Cs2 Rh1 Se2 (#71) | r2SCAN+rVV10 | enthalpy of formation: -0.94 eV per atom
Cr1 Rh6 Sc1 (#123) | r2SCAN meta-GGA | magnitude of C_Q(Cr): 2.50 MHz | highest Cr NQR frequency: 1.25 MHz
Bi (#63) | r2SCAN+rVV10 | reflectivity at 450 nm: 76 % | reflectivity at 550 nm: 79 % | reflectivity at 633 nm: 80 % | reflectivity at 650 nm: 80 %
Ba12 Pd5 Pt1 (#12) | r2SCAN+rVV10 | elastic stiffness C44: 3.6 GPa | elastic stiffness C55: 3.8 GPa | elastic stiffness C66: 10.1 GPa | elastic stiffness C15: 2.2 GPa | elastic stiffness C25: -2.2 GPa | elastic stiffness C35: 0.1 GPa
As1 Ir1 S1 (#31) | r2SCAN meta-GGA | G-modulus: 106 GPa | Young's modulus E: 264 GPa | Poisson's ratio (μ): 0.25 | ρ: 9.79 g/cm^3 | inverse volume compressibility: 172 GPa | Ranganathan–Ostoja-Starzewski anisotropy index: 0.50 [observed: As1 Ir1 S1 (pyrite type, Pa-3): density = 10.23 g/cm³ (298 K, X-ray density)]
La1 Sb1 Zr1 (#129) | r2SCAN+rVV10 | total magnetic moment per atom: 0.22 μB per atom
Mo14 Nb1 Ta1 (#65) | r2SCAN meta-GGA | bare plasma frequency ω_pl: 7.53 eV | root-mean-square Fermi velocity: 8.30 ×10⁵ m/s | product of electrical resistivity ρ and carrier mean free path λ: 7.59 ×10⁻¹⁶ Ω m² | lowest plasma frequency ω_p: 7.24 eV | largest intraband plasma frequency: 7.73 eV | ρλ product along the best axis: 7.21 ×10⁻¹⁶ Ω m²
Ag2 Br6 Ca1 Rb2 (#12) | r2SCAN+rVV10 shifted to the HSE06 gap | static index of refraction (electronic only): 1.79 | electronic part of the relative permittivity (ε_el): 3.20 | refractive index at a wavelength of 589 nm: 1.83 | zero-frequency electronic birefringence Δn(0): 0.071 | double refraction for 589 nm light: 0.078 | Abbe number (ν_d): 27
Cd1 Cu1 O4 V1 (#63) | r2SCAN meta-GGA | principal component of the electric field gradient at the copper site: -6.13 ×10²¹ V/m² | Cu quadrupolar asymmetry parameter η_Q: 0.70 | magnitude of C_Q(Cu): 32.6 MHz | highest Cu NQR frequency: 17.6 MHz | principal component of the electric field gradient at the cadmium site: 3.39 ×10²¹ V/m² | Cd quadrupolar asymmetry parameter η_Q: 0.39
S1 Se2 Ti2 (#166) | r2SCAN+rVV10 | reflection dip wavelength λ_dip: 480 nm | dip reflectance: 35 %
Ag1 F6 In1 Ni1 (#163) | r2SCAN+U | calculated band gap: 2.21 eV
As1 Cs2 F8 (#12) | r2SCAN meta-GGA | electron DOS mass m_de: 20 m0 | effective conduction band density of states (300 K): 2.2e+21 per cm³ | ΔE to next CB (same spin): 2.94 eV | energy distance to the bottom of the conduction band of opposite spin: 2.94 eV | valence band DOS mass: 23 m0 | effective density of states in the valence band at 300 K: 2.7e+21 per cm³
Br6 K2 Ti1 Tl1 (#2) | r2SCAN+U+rVV10 | distance to the convex hull: 29 meV per atom | ρ: 3.95 g/cm^3 | spin-orbit-corrected formation energy per atom: -1.516 eV per atom
Co1 Ir4 Ru4 (#139) | r2SCAN meta-GGA | mean atomic volume: 13.6 Å³/atom
Bi1 Br6 In1 (#5) | r2SCAN+rVV10 | distance to the convex hull: 4 meV per atom | E_coh: 2.67 eV per atom | ρ: 5.03 g/cm^3 | spin-orbit-corrected formation energy per atom: -0.858 eV per atom
La4 P1 S1 Sb2 (#10) | r2SCAN+rVV10 | occupied Sb 5p band center relative to the Fermi level: -2.08 eV | P 3p orbital occupancy per atom: 3.8 | occupied P 3p band center relative to the Fermi level: -2.55 eV | S 3p orbital occupancy per atom: 4.6 | occupied S 3p band center relative to the Fermi level: -4.32 eV
Li1 Na1 O4 Zn3 (#8) | r2SCAN meta-GGA | enthalpy of formation: -1.67 eV per atom
Ga1 Mg4 Sn3 (#123) | r2SCAN meta-GGA | N(E_F) with SOC: 0.36 per eV per atom
N3 V4 (#139) | r2SCAN meta-GGA | ħω_p (intraband, unscreened): 3.30 eV | first (lowest) plasmon energy: 12.41 eV | plasmonic FOM (−Re ε/Im ε) at 633 nm: 0.13 | solar absorptance at zero transmittance: 37 % | T_vis of a 10 nm film: 18 % | mean interband ε″ (800–2500 nm): 45
Y3Ag4MnS8 (C2/m) | r2SCAN + spin-orbit coupling | MAE per unit volume: 0.15 MJ/m³ | magnetic anisotropy energy (MAE): 0.32 meV per magnetic atom | spin-only magnetisation: 0.14 T
Br3 Cl1 Cu1 Tl2 (#71) | r2SCAN+rVV10 | mean atomic volume: 28.2 Å³/atom
Pd1 Rh3 Sb2 (#26) | r2SCAN meta-GGA | color coordinate L*: 77 | a*: 0.00 | b*: 3 | colour coordinate C* (CIELAB): 3
Ac2 K2 Np1 S6 (#12) | r2SCAN+rVV10 | magnetic moment on the neptunium atom: 2.94 μB
F5 K1 S1 (#62) | r2SCAN meta-GGA | energy separation ΔE to the next valence band: 0.00 eV